Computed values

Task: estimate the HSE06 result for Si substituting for Ge in α-ThSi2-type LaGe2 (I41/amd) (1 in 20).
Answer: substitutional energy 0.1 eV

Task: estimate the optB88-vdW result for Li substituting for Cu in LaCuZnGa2 (I-4m2) (1 in 5) (remark: doubtful: it includes the strain energy of another functional's geometry).
Answer: substitutional energy -0.2 eV

Q: What does SCAN+rVV10 give for the Cd_{Tl} defect in Fr₂AgTlI₆ (Fm3̄m) (1 of 4 replaced) (remark: doubtful: it includes the strain energy of another functional's geometry)?
A: The substitutional energy is -0.3 eV.

Q: What does PBEsol give for Te substituting for S (3-fold site) in LaCuS2 (P21/c) (1 in 16)?
A: The substitutional energy is 1.1 eV.

Q: What does PET-MAD-S 1.6 (machine-learned potential) give for the Hf_{Zr} defect in Zr₂Ni₂GeSb (Fdd2) (1 of 8 replaced)?
A: The substitutional energy is 0.3 eV.

Q: What does HSE06+D3(BJ) give for the S_{I} defect (site 2 of 5) in NbI₅ (P2₁/c) (1 of 20 replaced)?
A: The substitutional energy is 1.2 eV.

Task: estimate the r2SCAN+SOC result for the Zn_{Mg} defect (10-fold site) in BaMg₉Al₃ (C2/m) (1 of 36 replaced) (remark: doubtful: it includes the strain energy of another functional's geometry).
Answer: substitutional energy -0.2 eV

Task: estimate the r2SCAN+D3(BJ) result for the Sb_{Se} defect in CsHSe (R3m) (1 of 16 replaced).
Answer: substitutional energy 2.7 eV

Task: estimate the HSE06 result for the Mo_{Zr} defect (next to 3 N) in Zr₃CN (R3m) (1 of 21 replaced) (remark: doubtful: it includes the strain energy of another functional's geometry).
Answer: substitutional energy 1.9 eV

Task: estimate the mBEEF result for Sr substituting for K in KLaTa2O6 (Fm-3m) (1 in 4) (remark: doubtful: it includes the strain energy of another functional's geometry).
Answer: substitutional energy -0.4 eV

Task: estimate the r²SCAN result for the Ni_{Au} defect (site 1 of 2) in Au₃Ag₁₂Cu (P4/mmm) (1 of 6 replaced).
Answer: substitutional energy 1.2 eV

Task: estimate the PBEsol result for the Zn_{Cu} defect in Cu₂GaAlTe₄ (I4̄2m) (1 of 8 replaced) (remark: doubtful).
Answer: substitutional energy -0.1 eV

Q: What does optB88-vdW give for the Pb_{Sc} defect in Li₂YScSe₄ (P2/m) (1 of 4 replaced) (remark: doubtful: it includes the strain energy of another functional's geometry)?
A: The substitutional energy is 4.3 eV.

Task: estimate the r²SCAN result for the Sb_{Zn} defect in CdZnGeO₄ (Imma) (1 of 4 replaced) (remark: doubtful).
Answer: substitutional energy 3.3 eV

Task: estimate the r2SCAN+D3(BJ)-ATM result for a Bi substitutional on Al in B2 IrAl (Pm-3m) (1-in-16 replacement).
Answer: substitutional energy 6.7 eV

Task: estimate the r²SCAN result for Mo substituting for Ta in TaCo7 (Fm-3m) (1 in 4).
Answer: substitutional energy 1.1 eV

Task: estimate the r2SCAN+SOC result for the Na_{Hf} defect in rock salt HfC (1 of 16 replaced).
Answer: substitutional energy 7.2 eV

Q: What does r²SCAN give for the Cd_{Ga} defect in SrAu₂ZnGa (I4̄m2) (1 of 5 replaced)?
A: The substitutional energy is 0.3 eV.

Task: estimate the PBEsol+D3(BJ) result for a zinc-for-boron substitution in monoclinic AgBO2 (silver metaborate) (C2/m) (1/8 substitution) (remark: doubtful: it includes the strain energy of another functional's geometry).
Answer: substitutional energy 4.9 eV

Task: estimate the HSE06 result for the P_{N} defect (3-fold site) in BaN₃Cl (P2₁/m) (1 of 18 replaced).
Answer: substitutional energy 1.0 eV

Q: What does SevenNet-l3i5 (machine-learned potential) give for the Bi_{Sn} defect in perovskite CdSnO₃ (1 of 8 replaced)?
A: The substitutional energy is 2.3 eV.

Q: What does optB88-vdW give for Lu substituting for La in La2Y2Zr3O12 (R-3) (1 in 4) (remark: doubtful: it includes the strain energy of another functional's geometry)?
A: The substitutional energy is 0.2 eV.

Q: What does rev-vdW-DF2 give for the Hg_{Cd} defect (site 2 of 5) in Cd₅ZnS₃Te₃ (Cm) (1 of 15 replaced) (remark: doubtful: it includes the strain energy of another functional's geometry)?
A: The substitutional energy is 0.9 eV.

Q: What does HSE06 give for the Ba_{Y} defect (site 2 of 3) in monoclinic Y₂O₃ (1 of 12 replaced)?
A: The substitutional energy is 5.7 eV.